Simulation summary

bare (110) face of tungsten, reaction Mo(CO)6 → Mo(CO)5* + CO* at a full inhibitor layer of aniline (bound by aniline → C6H6N* + ½ H2; 2.7 per nm²), 1.48 nm² periodic slab, gas held at 10 Pa by transition-state theory on r²SCAN+rVV10 (remark: not checked against measurements; from a constrained structure, not a true saddle; the top may be a constrained point on the way into the layer; with estimated vibrations) => log10 of the net rate per site in s⁻¹, ignoring competing reactions (150 °C) -1.0, log10 of the net rate per site in s⁻¹, ignoring competing reactions (250 °C) -1.3, log10 of the net rate per site in s⁻¹, ignoring competing reactions (350 °C) -1.5
amorphous SiO2 with 4.1 OH per nm², reaction O-[C6H15Si]* + Ru(EtCp)2 → O-Ru(EtCp)* + [C6H15Si]EtCp (Ru(EtCp)2 = bis(ethylcyclopentadienyl)ruthenium) at a full inhibitor layer of (tert-butyl)(dimethylamino)dimethylsilane (bound by SiMe2(tBu)(NMe2) + H* → SiC6H15* + C2H7N; 2.1 per nm²), less one molecule per cell,, 1.45 nm² cell, gas at 10 Pa by transition-state theory on HSE06-D3(BJ)//r²SCAN+rVV10 (remark: not checked against measurements; from a constrained structure, not a true saddle; one patch of a glass that a learned potential made; the final products' energy is unknown; the slab has a lower form; with estimated vibrations) => log10 of the net rate per site in s⁻¹, ignoring competing reactions (150 °C) -57.0, log10 of the net rate per site in s⁻¹, ignoring competing reactions (250 °C) -46.8, log10 of the net rate per site in s⁻¹, ignoring competing reactions (350 °C) -39.8
bare (111) face of copper, reaction HfCl4 → HfCl3* + Cl* at a full inhibitor layer of pinacolborane (bound by HBpin → BC6H12O2* + ½ H2; 2.7 per nm²), less one molecule per cell,, 1.48 nm² periodic slab, gas held at 10 Pa by transition-state theory on optB88-vdW//r²SCAN+rVV10 (remark: not checked against measurements; an unconfirmed saddle; the inhibitors move aside, over an unknown barrier; the product can fall back, so it assumes a further step that takes 1 s; with estimated vibrations) => log10 of the net rate per site in s⁻¹, ignoring competing reactions (150 °C) 3.0, log10 of the net rate per site in s⁻¹, ignoring competing reactions (250 °C) 1.9, log10 of the net rate per site in s⁻¹, ignoring competing reactions (350 °C) -0.3
amorphous HfO2 with 6.7 OH per nm², reaction Hf(NO3)4 → Hf(NO3)3* + NO3* at a full inhibitor layer of acetic acid (bound by AcOH + OH* → C2H3O2* + H2O; 6.7 per nm²), 1.19 nm² cell, gas at 10 Pa by transition-state theory on rev-vdW-DF2//r²SCAN+rVV10 (remark: not checked against measurements; a higher saddle may lie on the way; a surface atom is drawn up, over an unknown barrier; no saddle was found; one patch of a glass that a learned potential made; the product can fall back, so it assumes a further step that takes 1 s; the products lie above the transition state; with estimated vibrations) => log10 of the net rate per site in s⁻¹, ignoring competing reactions (150 °C) -26.5, log10 of the net rate per site in s⁻¹, ignoring competing reactions (250 °C) -23.8, log10 of the net rate per site in s⁻¹, ignoring competing reactions (350 °C) -22.5
bare TiN(100), reaction MoO2Br2 → MoO2Br* + Br* at a full inhibitor layer of butanethiol (bound by BuSH → C4H9S* + ½ H2; 5.6 per nm²), 1.78 nm² cell, gas at 10 Pa by transition-state theory on optB88-vdW//r²SCAN+rVV10 (remark: not checked against measurements; from a constrained structure, not a true saddle; other bonds change too; the inhibitors move aside, over an unknown barrier; the reference layer relaxed to a lower form; the top is only an upper limit; the top may be a constrained point on the way into the layer; with estimated vibrations) => log10 of the net rate per site in s⁻¹, ignoring competing reactions (250 °C) -10.9, log10 of the net rate per site in s⁻¹, ignoring competing reactions (400 °C) -8.8
bare (10-10) face of ruthenium, reaction C5H14NSi* → CH2* + C4H12NSi* at a full inhibitor layer of (dimethylamino)trimethylsilane (bound by SiMe3(NMe2) → SiC5H14N* + ½ H2; 2.2 per nm²), supercell area of 0.92 nm² by transition-state theory on rev-vdW-DF2//r²SCAN+rVV10 (remark: r2SCAN+rVV10 missed its lab check on layers' densities and losses; faster ways of decomposing weren't searched; its electronic state is in doubt; r2SCAN+rVV10's magnetism here may be an artefact; the product can fall back, so it assumes a further step that takes 1 s; the products may lie far above their lowest places; with estimated vibrations) => log10 of the net rate per site in s⁻¹, ignoring competing reactions (150 °C) 3.1, log10 of the net rate per site in s⁻¹, ignoring competing reactions (250 °C) 2.3, log10 of the net rate per site in s⁻¹, ignoring competing reactions (350 °C) 1.8, log10 of the net rate per site in s⁻¹, ignoring competing reactions (450 °C) 1.4